First-principles data

amorphous InGaZnO<sub>4</sub> (a-InGaZnO<sub>4</sub>), H atom (neighbours Zn at 1.63 Å (which has 3 O), Zn at 1.74 Å (3 O); nearest O at 2.91 and 2.92 Å; H at 2.21 Å) at an O vacancy holding two H (charge +1; as two H on metals; the missing O was bonded to 1 Ga and 3 Zn; nearest metals Zn at 1.8 Å, Zn at 1.9 Å, Zn at 2.6 Å, Ga at 3.1 Å and In at 3.4 Å) / HSE06 on r2SCAN geometries (remark: a learned potential made the glass; the structure isn't a minimum in HSE06; this form is never the stable one in HSE06) / ¹H a<sub>iso</sub>: 107 MHz / smallest-magnitude principal value of the ¹H hyperfine tensor: 103 MHz / intermediate-magnitude principal value of the ¹H hyperfine tensor: 105 MHz / strongest principal hyperfine coupling to the hydrogen-1 nucleus: 113 MHz
amorphous oxide of Ga and Zn in the atomic ratio 1:5, H atom (neighbours Zn at 1.67 Å (which has 3 O), Zn at 1.78 Å (4 O); nearest O at 2.46 and 2.71 Å) at interstitial H (charge 0; as H on metal; nearest metals Zn at 1.7 Å, Zn at 1.8 Å, Zn at 3.1 Å, Zn at 3.3 Å and Ga at 3.3 Å) / r2SCAN meta-GGA (remark: a learned potential made the glass; the structure isn't a minimum in HSE06; this form is never the stable one in HSE06) / ¹H a<sub>iso</sub>: 287 MHz / smallest-magnitude principal value of the ¹H hyperfine tensor: 286 MHz / intermediate-magnitude principal value of the ¹H hyperfine tensor: 286 MHz / strongest principal hyperfine coupling to the hydrogen-1 nucleus: 288 MHz
amorphous oxide of In and Zn in the atomic ratio 1:3, H that isn't a hydroxyl's at interstitial H (charge 0; with a neutral H atom or a hole on O) / r2SCAN meta-GGA (remark: a learned potential made the glass; such forms are almost never the stable ones; some sites aren't minima in HSE06; most sites ionize in HSE06) / ¹H hyperfine Fermi contact term (11-site average): 745 MHz / minimum isotropic ¹H hyperfine coupling constant over 11 sites: 311 MHz / maximum isotropic ¹H hyperfine coupling constant over 11 sites: 1071 MHz / 1σ spread in A<sub>iso</sub>(¹H) across 11 sites: 186 MHz
amorphous In-Ga-Zn oxide (In:Ga:Zn = 3:1:2), H atom (neighbours In at 2.40 Å (which has 5 O); nearest O at 2.40 and 2.58 Å) with the most spin in its sphere at interstitial H (charge 0; as H on metal; nearest metals In at 2.4 Å, Zn at 2.7 Å, Zn at 2.8 Å, Zn at 3.0 Å and In at 3.1 Å) / HSE06 on r2SCAN geometries (remark: a learned potential made the glass; the structure isn't a minimum in HSE06; this form is never the stable one in HSE06) / ¹H a<sub>iso</sub>: 1315 MHz / smallest-magnitude principal value of the ¹H hyperfine tensor: 1312 MHz / intermediate-magnitude principal value of the ¹H hyperfine tensor: 1316 MHz / strongest principal hyperfine coupling to the hydrogen-1 nucleus: 1317 MHz
amorphous In-Ga-Zn-O (In:Ga:Zn = 1:1:2), H atom (neighbours Zn at 1.80 Å (which has 3 O), Zn at 1.83 Å (4 O); nearest O at 2.32 and 2.42 Å) with the most spin in its sphere at interstitial H (charge 0; as H on metal; nearest metals Zn at 1.8 Å, Zn at 1.8 Å, Ga at 2.5 Å, Zn at 2.9 Å and Zn at 3.0 Å) / LAK on r2SCAN geometries (remark: a learned potential made the glass; the structure isn't a minimum in HSE06; this form is never the stable one in HSE06) / ¹H a<sub>iso</sub>: 755 MHz / smallest-magnitude principal value of the ¹H hyperfine tensor: 753 MHz / intermediate-magnitude principal value of the ¹H hyperfine tensor: 754 MHz / strongest principal hyperfine coupling to the hydrogen-1 nucleus: 758 MHz
amorphous Ga<sub>2</sub>O<sub>3</sub> (a-Ga<sub>2</sub>O<sub>3</sub>), H atom (neighbours Ga at 1.56 Å (which has 2 O); nearest O at 2.41 and 2.59 Å) at an O vacancy holding one H (charge 0; as H on metal; the missing O was bonded to 3 Ga; nearest metals Ga at 1.1 Å, Ga at 1.8 Å, Ga at 3.0 Å, Ga at 3.5 Å and Ga at 3.7 Å) / HSE06 on r2SCAN geometries (remark: not checked against measurements; a learned potential made the glass; this form is never the stable one in HSE06) / ¹H a<sub>iso</sub>: 299 MHz / smallest-magnitude principal value of the ¹H hyperfine tensor: 296 MHz / intermediate-magnitude principal value of the ¹H hyperfine tensor: 300 MHz / strongest principal hyperfine coupling to the hydrogen-1 nucleus: 302 MHz
amorphous oxide of Ga and Zn in the atomic ratio 1:1, H atom (neighbours Zn at 1.77 Å (which has 3 O), Zn at 1.87 Å (4 O); nearest O at 2.51 and 2.60 Å) with the most spin in its sphere at interstitial H (charge 0; as H on metal; nearest metals Zn at 1.8 Å, Zn at 1.9 Å, Zn at 3.0 Å, Ga at 3.2 Å and Zn at 3.3 Å) / LAK on r2SCAN geometries (remark: a learned potential made the glass; the structure isn't a minimum in HSE06; this form is never the stable one in HSE06) / ¹H a<sub>iso</sub>: 714 MHz / smallest-magnitude principal value of the ¹H hyperfine tensor: 713 MHz / intermediate-magnitude principal value of the ¹H hyperfine tensor: 713 MHz / strongest principal hyperfine coupling to the hydrogen-1 nucleus: 715 MHz
amorphous In-Ga-Zn oxide (In:Ga:Zn = 3:2:1), H that isn't a hydroxyl's at an O vacancy holding one H (charge 0; with one electron trapped on metals) / HSE06 on r2SCAN geometries (remark: not checked against measurements; a learned potential made the glass; such forms are almost never the stable ones; most sites may ionize in a larger cell) / ¹H hyperfine Fermi contact term (7-site average): 93 MHz / minimum isotropic ¹H hyperfine coupling constant over 7 sites: 4 MHz / maximum isotropic ¹H hyperfine coupling constant over 7 sites: 287 MHz / 1σ spread in A<sub>iso</sub>(¹H) across 7 sites: 94 MHz
amorphous Ga-Zn oxide (Ga:Zn = 5:1), H that isn't a hydroxyl's at interstitial H (charge 0; with a neutral H atom or a hole on O) / LAK on r2SCAN geometries (remark: a learned potential made the glass; such forms are almost never the stable ones) / ¹H hyperfine Fermi contact term (5-site average): 1141 MHz / minimum isotropic ¹H hyperfine coupling constant over 5 sites: 1071 MHz / maximum isotropic ¹H hyperfine coupling constant over 5 sites: 1181 MHz / 1σ spread in A<sub>iso</sub>(¹H) across 5 sites: 45 MHz
amorphous oxide of Ga and Zn in the atomic ratio 1:2, H atom (neighbours Zn at 1.61 Å (which has 3 O), Zn at 1.75 Å (4 O); nearest O at 2.53 and 2.53 Å) at an O vacancy holding one H (charge 0; as H on metal; the missing O was bonded to 1 Ga and 2 Zn; nearest metals Zn at 1.4 Å, Zn at 2.0 Å, Ga at 2.6 Å, Ga at 3.2 Å and Zn at 3.5 Å) / r2SCAN meta-GGA (remark: not checked against measurements; a learned potential made the glass; this form is never the stable one in HSE06) / ¹H a<sub>iso</sub>: 11.5 MHz / smallest-magnitude principal value of the ¹H hyperfine tensor: 10.3 MHz / intermediate-magnitude principal value of the ¹H hyperfine tensor: 10.8 MHz / strongest principal hyperfine coupling to the hydrogen-1 nucleus: 13.5 MHz
amorphous oxide of Ga and Zn in the atomic ratio 2:1, H atom (neighbours Zn at 1.68 Å (which has 3 O); nearest O at 2.55 and 2.87 Å) with the most spin in its sphere at interstitial H (charge 0; as H on metal; nearest metals Zn at 1.7 Å, Zn at 2.8 Å, Ga at 3.2 Å, Ga at 3.3 Å and Ga at 3.4 Å) / LAK on r2SCAN geometries (remark: a learned potential made the glass; this form is never the stable one in HSE06) / ¹H a<sub>iso</sub>: 953 MHz / smallest-magnitude principal value of the ¹H hyperfine tensor: 951 MHz / intermediate-magnitude principal value of the ¹H hyperfine tensor: 954 MHz / strongest principal hyperfine coupling to the hydrogen-1 nucleus: 955 MHz
amorphous In-Ga-Zn-O (In:Ga:Zn = 1:1:4), H atom (neighbours Zn at 1.68 Å (which has 3 O), Zn at 1.70 Å (3 O); nearest O at 2.22 and 2.37 Å; H at 2.27 Å) at an O vacancy holding two H (charge +1; as two H on metals; the missing O was bonded to 1 In and 3 Zn; nearest metals Zn at 1.8 Å, Zn at 1.9 Å, Zn at 2.1 Å, In at 2.6 Å and Ga at 3.2 Å) / HSE06 on r2SCAN geometries (remark: a learned potential made the glass; this form is never the stable one in HSE06) / ¹H a<sub>iso</sub>: 645 MHz / smallest-magnitude principal value of the ¹H hyperfine tensor: 643 MHz / intermediate-magnitude principal value of the ¹H hyperfine tensor: 646 MHz / strongest principal hyperfine coupling to the hydrogen-1 nucleus: 647 MHz
amorphous In-Ga-Zn-O (In:Ga:Zn = 2:1:1), H that isn't a hydroxyl's at an O vacancy holding one H (charge 0; with one electron trapped on metals) / HSE06 on r2SCAN geometries (remark: not checked against measurements; a learned potential made the glass; such forms are almost never the stable ones; some sites may ionize in a larger cell; some sites ionize in HSE06) / ¹H hyperfine Fermi contact term (4-site average): 81 MHz / minimum isotropic ¹H hyperfine coupling constant over 4 sites: 10 MHz / maximum isotropic ¹H hyperfine coupling constant over 4 sites: 217 MHz / 1σ spread in A<sub>iso</sub>(¹H) across 4 sites: 97 MHz
amorphous oxide of In and Zn in the atomic ratio 1:2, H atom (neighbours Zn at 1.62 Å (which has 3 O), Zn at 1.64 Å (3 O); nearest O at 2.60 and 2.81 Å) at an O vacancy holding one H (charge 0; as H on metal; the missing O was bonded to 3 Zn; nearest metals Zn at 1.6 Å, Zn at 1.7 Å, Zn at 2.8 Å, Zn at 3.1 Å and In at 3.2 Å) / HSE06 on r2SCAN geometries (remark: not checked against measurements; a learned potential made the glass; this form is never the stable one in HSE06) / ¹H a<sub>iso</sub>: 7.3 MHz / smallest-magnitude principal value of the ¹H hyperfine tensor: 5.6 MHz / intermediate-magnitude principal value of the ¹H hyperfine tensor: 5.8 MHz / strongest principal hyperfine coupling to the hydrogen-1 nucleus: 10.5 MHz
amorphous In-Ga-Zn-O (In:Ga:Zn = 2:1:3), H atom (neighbours Zn at 1.69 Å (which has 3 O), In at 2.10 Å (4 O); nearest O at 2.75 and 2.83 Å) at an O vacancy holding one H (charge 0; as H on metal; the missing O was bonded to 2 In, 1 Ga and 1 Zn; nearest metals Zn at 2.1 Å, In at 2.2 Å, In at 2.2 Å, Ga at 2.2 Å and Zn at 3.4 Å) / LAK on r2SCAN geometries (remark: not checked against measurements; a learned potential made the glass; this form is never the stable one in HSE06) / ¹H a<sub>iso</sub>: 122 MHz / smallest-magnitude principal value of the ¹H hyperfine tensor: 117 MHz / intermediate-magnitude principal value of the ¹H hyperfine tensor: 119 MHz / strongest principal hyperfine coupling to the hydrogen-1 nucleus: 129 MHz
amorphous oxide of In and Ga in the atomic ratio 1:5, H atom (neighbours Ga at 1.66 Å (which has 4 O), Ga at 1.77 Å (4 O); nearest O at 2.62 and 2.66 Å) at an O vacancy holding one H (charge 0; as H on metal; the missing O was bonded to 3 Ga; nearest metals Ga at 1.8 Å, Ga at 1.8 Å, Ga at 2.4 Å, Ga at 3.4 Å and Ga at 3.5 Å) / HSE06 on r2SCAN geometries (remark: not checked against measurements; a learned potential made the glass; this form is never the stable one in HSE06) / ¹H a<sub>iso</sub>: 5.2 MHz / smallest-magnitude principal value of the ¹H hyperfine tensor: 4.1 MHz / intermediate-magnitude principal value of the ¹H hyperfine tensor: 4.6 MHz / strongest principal hyperfine coupling to the hydrogen-1 nucleus: 6.9 MHz
amorphous oxide of In and Ga in the atomic ratio 1:1, H that isn't a hydroxyl's at an O vacancy holding one H (charge 0; with one electron trapped on metals) / r2SCAN meta-GGA (remark: not checked against measurements; a learned potential made the glass; such forms are almost never the stable ones; some sites may ionize in a larger cell) / ¹H hyperfine Fermi contact term (5-site average): 18 MHz / minimum isotropic ¹H hyperfine coupling constant over 5 sites: 8 MHz / maximum isotropic ¹H hyperfine coupling constant over 5 sites: 38 MHz / 1σ spread in A<sub>iso</sub>(¹H) across 5 sites: 11 MHz
amorphous In-Ga-Zn oxide (In:Ga:Zn = 1:3:6), H atom (neighbours Ga at 1.58 Å (which has 3 O), Zn at 2.02 Å (3 O), Zn at 2.12 Å (4 O); nearest O at 2.38 and 2.72 Å) at an O vacancy holding one H (charge 0; as H on metal; the missing O was bonded to 1 Ga and 3 Zn; nearest metals Ga at 1.8 Å, Zn at 2.0 Å, Zn at 2.0 Å, Zn at 2.6 Å and In at 3.3 Å) / LAK on r2SCAN geometries (remark: not checked against measurements; a learned potential made the glass; this form is never the stable one in HSE06) / ¹H a<sub>iso</sub>: 2.4 MHz / smallest-magnitude principal value of the ¹H hyperfine tensor: 1.3 MHz / intermediate-magnitude principal value of the ¹H hyperfine tensor: 1.5 MHz / strongest principal hyperfine coupling to the hydrogen-1 nucleus: 4.5 MHz
amorphous oxide of In and Zn in the atomic ratio 2:1, H atom (neighbours Zn at 1.80 Å (which has 4 O), In at 2.29 Å (5 O), In at 2.41 Å (4 O); nearest O at 2.33 and 2.47 Å) with the most spin in its sphere at an O vacancy holding two H (charge +1; as two H on metals; the missing O was bonded to 3 In and 1 Zn; nearest metals In at 2.2 Å, In at 2.2 Å, In at 2.5 Å, Zn at 2.6 Å and In at 3.3 Å) / LAK on r2SCAN geometries (remark: a learned potential made the glass; the structure isn't a minimum in HSE06; this form is never the stable one in HSE06) / ¹H a<sub>iso</sub>: 766 MHz / smallest-magnitude principal value of the ¹H hyperfine tensor: 763 MHz / intermediate-magnitude principal value of the ¹H hyperfine tensor: 766 MHz / strongest principal hyperfine coupling to the hydrogen-1 nucleus: 768 MHz
amorphous In-Ga-Zn-O (In:Ga:Zn = 1:2:1), H atom (no metal; nearest O at 2.44 and 2.65 Å; H at 0.748 Å) at an O vacancy holding two H (charge +1; as H2; the missing O was bonded to 1 In, 1 Ga and 1 Zn; nearest metals Ga at 2.0 Å, Zn at 2.0 Å, In at 2.9 Å, Ga at 3.1 Å and Ga at 3.2 Å) / r2SCAN meta-GGA (remark: not checked against measurements; a learned potential made the glass; this form is never the stable one in HSE06) / ¹H a<sub>iso</sub>: 42.7 MHz / smallest-magnitude principal value of the ¹H hyperfine tensor: 40.1 MHz / intermediate-magnitude principal value of the ¹H hyperfine tensor: 41.8 MHz / strongest principal hyperfine coupling to the hydrogen-1 nucleus: 46.3 MHz
amorphous In-Ga-Zn-O (In:Ga:Zn = 1:3:2), H atom (neighbours Zn at 1.60 Å (which has 4 O); nearest O at 2.52 and 2.56 Å) with the most spin in its sphere at interstitial H (charge 0; as H on metal; nearest metals Zn at 1.6 Å, Ga at 2.5 Å, Zn at 2.8 Å, Ga at 3.0 Å and In at 3.2 Å) / LAK on r2SCAN geometries (remark: a learned potential made the glass; the structure isn't a minimum in HSE06; this form is never the stable one in HSE06) / ¹H a<sub>iso</sub>: 789 MHz / smallest-magnitude principal value of the ¹H hyperfine tensor: 788 MHz / intermediate-magnitude principal value of the ¹H hyperfine tensor: 789 MHz / strongest principal hyperfine coupling to the hydrogen-1 nucleus: 790 MHz
amorphous In-Ga-Zn-O (In:Ga:Zn = 2:1:2), H that isn't a hydroxyl's at interstitial H (charge 0; with a neutral H atom or a hole on O) / r2SCAN meta-GGA (remark: a learned potential made the glass; such forms are almost never the stable ones; most sites ionize in HSE06) / ¹H hyperfine Fermi contact term (6-site average): 784 MHz / minimum isotropic ¹H hyperfine coupling constant over 6 sites: 534 MHz / maximum isotropic ¹H hyperfine coupling constant over 6 sites: 983 MHz / 1σ spread in A<sub>iso</sub>(¹H) across 6 sites: 159 MHz
amorphous oxide of In and Zn in the atomic ratio 5:1, H atom (neighbours In at 2.03 Å (which has 5 O), In at 2.12 Å (5 O); nearest O at 2.20 and 2.54 Å) with the most spin in its sphere at interstitial H (charge 0; as H on metal; nearest metals In at 2.0 Å, In at 2.1 Å, Zn at 3.1 Å, In at 3.2 Å and In at 3.5 Å) / LAK on r2SCAN geometries (remark: a learned potential made the glass; the structure isn't a minimum in HSE06; this form is never the stable one in HSE06) / ¹H a<sub>iso</sub>: 817 MHz / smallest-magnitude principal value of the ¹H hyperfine tensor: 815 MHz / intermediate-magnitude principal value of the ¹H hyperfine tensor: 817 MHz / strongest principal hyperfine coupling to the hydrogen-1 nucleus: 819 MHz
amorphous In-Ga-Zn-O (In:Ga:Zn = 5:1:6), H atom (neighbours Ga at 1.78 Å (which has 4 O); nearest O at 1.94 and 2.50 Å) at interstitial H (charge 0; as H on metal; nearest metals Ga at 1.8 Å, Zn at 2.6 Å, Zn at 2.7 Å, Ga at 2.7 Å and In at 3.1 Å) / r2SCAN meta-GGA (remark: a learned potential made the glass; this form is never the stable one in HSE06) / ¹H a<sub>iso</sub>: 897 MHz / smallest-magnitude principal value of the ¹H hyperfine tensor: 889 MHz / intermediate-magnitude principal value of the ¹H hyperfine tensor: 897 MHz / strongest principal hyperfine coupling to the hydrogen-1 nucleus: 904 MHz